Computed values

## TaCrAlC in P-6m2
LDA results
calculated energy band gap: 0.00 eV

## Ta3Ru in Fm-3m, (110) surface, 6.8 Å film
TASK results
density of states N(E) averaged over approximately EF ± 0.2 eV: 0.882 states/eV per atom

## Cu1 In1 Mg4 in C2/c, #15, (010) facet, 12.4 Å film
r2SCAN results
E_surf: 0.62 J/m2

## Co1 Pd1 Si4 in R-3m, #166, (11-20) facet, 3.9 Å film
r2SCAN results
E_surf: 1.37 J/m2

## lizardite (Mg3H4Si2O9) in P31m, #157
HSE12 results
calculated minimum direct band gap: 6.852 eV

## Ag1 Cd1 Cu1 Ge1 Se4 in I-4, #82, Au_Ag defect, 1 in 4
SevenNet-0 (machine-learned potential) results
energy of substitution: 0.27 eV

## C1 N4 Nb1 Ti4 in R-3m, #166, P_N defect (next to 6 Ti), 25% P
r2SCAN results
a: 3.100 angstrom
cell parameter along the c axis: 39.50 angstrom
average distance from the impurity site to the 6 nearest atoms: 2.523 angstrom
change in cell volume per atom: 11.15 %

## Ba2 Mg6 Sn3 in P-62m, #189
PBEsol results
mean atomic volume: 28.9 A^3/atom

## B2 Fe3 in P4/mbm, #127, (101) facet, 5.0 Å film
PBEsol results
work function Φ: 4.55 eV

## Cu4 Ge1 P3 Sr2 in P-4m2, #115, Sb_P defect (4-fold site), 1 in 12
r2SCAN results
density of states N(E) averaged over approximately EF ± 0.4 eV: 0.288 states/eV per atom

## D019 WCo3 in P63/mmc, #194, As_W defect, 1 in 6
r2SCAN results
remark: doubtful: it includes the strain energy of another functional's geometry
energy of substitution: 0.52 eV

## Ni4CuAl3 in P4/mmm, (110) surface, 10.2 Å film
PBEsol results
work function Φ: 4.86 eV

## Al1 As3 In3 P1 in Pm, #6, Sn_Al defect, 1 in 4
PBEsol results
remark: doubtful
energy of substitution: 1.19 eV

## Mo1 S8 Ta2 Zr1 in Pmm2, #25, neutral Mo_Ta defect (site 1 of 2), 24-atom cell
r2SCAN results
spin polarisation of the electronic states near the Fermi level: 1.01 %
total spin magnetic moment of the cell: 2.996 μ_B
highest spin moment of any atom: 1.169 μ_B

## Al4 Cu1 Ir1 Ni2 in Pmm2, #25, neutral V_Ir defect (next to 8 Al, 3 Cu and 3 Ir), 32-atom cell
PBEsol results
density of states N(E) averaged over approximately EF ± 0.4 eV: 0.339 states/eV per atom

## Hf1 S3 Se5 Zr3 in Cm, #8
r2SCAN+D3(BJ) results
a: 25.18 angstrom
unit-cell edge length b: 3.731 angstrom
cell parameter along the c axis: 6.457 angstrom